Calculated properties

r²SCAN predicts that Y3Ir7Zn2 (space group R-3m) has an Y 4d PDOS at EF (states/eV/Y atom) of 0.55, an Ir 5d PDOS at EF (states/eV/Ir atom) of 0.63 and a Zn 3d PDOS at EF (states/eV/Zn atom) of 0.024. r²SCAN predicts that MgRuTeO6 (space group P4_2nm) has a NN Te–O separation of 1.94 Å, a NN Ru–O separation of 1.97 Å and a NN Mg–O separation of 2.02 Å. r²SCAN predicts that ScRu4Sn6 (space group I-42m) has a density of 8.47 g/cc. r²SCAN predicts that FeCo4Al3 (space group P4/mmm) has a V/N of 11.4 Å³ per atom. r²SCAN gives Ba2PtAg (space group Amm2) a compression modulus of 34 GPa. r²SCAN predicts that Pt3Sn4 (space group R-3m) has a g(EF) of 0.31 per eV per atom. r²SCAN gives Y2Cu2O2TeSe (space group P4mm) a modulus of elasticity in shear of 35.6 GPa, an E-modulus of 93.9 GPa, a negative ratio of transverse to axial strain of 0.32, a density of 6.46 g/cc, a bulk modulus B of 84.7 GPa and an A^U of 1.0. r²SCAN gives Ba2PaPuO6 (space group P2_1/c) a ΔEf of -3.51 eV per atom. HSE predicts that Fr2AgInF6 (space group Fm-3m) has a computed band gap Eg of 4.11 eV. r²SCAN+rVV10 predicts that Rb2Po (space group Fm-3m) has an average net Bader charge per Rb atom of 0.75 e and an average net Bader charge per Po atom of -1.50 e. r²SCAN+rVV10 gives InI (space group Cmcm) a modulus of elasticity in shear of 10.9 GPa, an E-modulus of 27.3 GPa, a negative ratio of transverse to axial strain of 0.26, a density of 5.58 g/cc, a bulk modulus B of 18.8 GPa and an A^U of 1.4. Measurements on it find a density of 5.31 g/cm³ (orthorhombic, 298 K). r²SCAN+rVV10 predicts that C2H4F2O6Pb2S2 (space group C2/c) has a bulk/shear modulus ratio of 3.07, a longitudinal wave speed cL of 3.76 km/s, a sound velocity vT (shear mode) of 1.79 km/s, a mean sound velocity vm of 2.02 km/s, a θD of 263 K and a minimum lattice thermal conductivity of 0.79 W m⁻¹ K⁻¹. r²SCAN+rVV10 predicts that SrLaCuTe3 (space group Cmcm) has a magnitude of CQ(La) of 5.01 MHz, a highest pure quadrupole resonance frequency of lanthanum of 0.999 MHz, a Vzz at the Cu nucleus of -0.93 ×10²¹ V/m², an EFG asymmetry parameter η at the Cu site of 0.37, a magnitude of CQ(Cu) of 4.97 MHz and a highest pure quadrupole resonance frequency of copper of 2.54 MHz. r²SCAN gives kesterite-type Ag2ZnGeS4 an effective mass of electrons in the (001) plane of 0.20 m0 and a me*[001] of 0.19 m0. r²SCAN+rVV10 gives YInGa2Cl6 (space group R3) an energy separation between the two highest valence bands of 0.36 eV. r²SCAN predicts that Ag2Hf3OF12 (space group R-3m) has an Ag 4d PDOS per atom integrated over occupied states of 10, a VBM-referenced center of mass of the occupied Ag 4d partial DOS of -0.67 eV, a Hf 5d PDOS per atom integrated over occupied states of 1.4, a VBM-referenced center of mass of the occupied Hf 5d partial DOS of -5.29 eV, an O 2p PDOS per atom integrated over occupied states of 4.9 and a VBM-referenced center of mass of the occupied O 2p partial DOS of -3.11 eV. r²SCAN+rVV10 predicts that Cs2Rb3KBr6 (space group C2/m) has an average net Bader charge per Cs atom of 0.82 e, an average net Bader charge per Rb atom of 0.84 e, an average net Bader charge per K atom of 0.86 e and an average net Bader charge per Br atom of -0.84 e. r²SCAN predicts that CeCoGe (space group P4/nmm) has a mean Bader atomic volume of cerium of 22.9 Å^3, a mean Bader atomic volume of cobalt of 13.4 Å^3 and a mean Bader atomic volume of germanium of 22.4 Å^3. r²SCAN+U predicts that FeGa2VO6 (space group C2/c) has a C44 of 81.9 GPa, a C55 of 66.9 GPa, a C66 of 51.8 GPa, a C15 of 7.0 GPa, a C25 of 17.6 GPa and a C35 of -13.0 GPa. r²SCAN gives ZrTi2N4 (space group Cmcm) an interband transition threshold of 0.49 eV, a total solar absorptance of an opaque surface of 64 %, a visible transmittance T_vis at a film thickness of 10 nm of 46 %, a hyperbolic window width of 0.02 eV and a mean imaginary dielectric constant ε₂ due to interband transitions at wavelengths of 800 to 2500 nm of 5.8. r²SCAN gives In (space group Cmcm) a hyperbolic window width of 0.00 eV and a mean imaginary dielectric constant ε₂ due to interband transitions at wavelengths of 800 to 2500 nm of 52. r²SCAN predicts that K3LiCd2H8 (space group P-3m1) has an effective mass of electrons in the (001) plane of 0.59 m0 and a me*[001] of 0.48 m0. r²SCAN gives Sc5Mg3 (space group P4/mmm) (remark: metallic, and in good metals electrons carry most of the heat) a bulk/shear modulus ratio of 1.74, a longitudinal wave speed cL of 5.94 km/s, a sound velocity vT (shear mode) of 3.39 km/s, a mean sound velocity vm of 3.77 km/s, a θD of 389 K and a minimum lattice thermal conductivity of 0.85 W m⁻¹ K⁻¹. r²SCAN+U+rVV10 gives K2MgVBr6 (space group P2_1/c) a V/N of 27.9 Å³ per atom. r²SCAN predicts that Cu5Au5Zn2 (space group C2/m) has a smallest copper–copper separation d_min of 2.56 Å, a NN Cu–Zn separation of 2.63 Å, a NN Cu–Au separation of 2.66 Å and a NN Au–Zn separation of 2.68 Å. r²SCAN predicts that Y2CuGa3 (space group P3m1) has a bare plasma frequency ωpl of 2.50 eV, an rms electron group velocity at EF of 4.95 ×10⁵ m/s, a ρλ of 42.3 ×10⁻¹⁶ Ω m², a lowest Drude plasma frequency of 1.39 eV, a highest plasma frequency ωp in any direction of 2.90 eV and a ρλ product along the best axis of 32.4 ×10⁻¹⁶ Ω m². r²SCAN gives Ca2Cu4GeSi (space group P-3m1) a ΔEf of -0.32 eV per atom. r²SCAN+rVV10 gives KBeCl3 (space group C2/m) a magnitude of CQ(Be) of 0.305 MHz and a highest pure quadrupole resonance frequency of beryllium of 0.173 MHz. r²SCAN gives Ca2CuAu4Ga3 (space group P-4m2) a V/N of 20.0 Å³ per atom. HSE predicts that Ti2SbTe2 (space group R-3m) has a computed band gap Eg of 0.00 eV. r²SCAN+rVV10 gives CuSiO3 (space group Pmma) a C11 of 51.7 GPa, a C12 of 22.2 GPa, a C13 of 44.2 GPa, a C22 of 376 GPa, a C23 of 31.3 GPa and a C33 of 55.9 GPa. r²SCAN predicts that Y4Ni2In5 (space group P2/m) has a C46 of 2.9 GPa.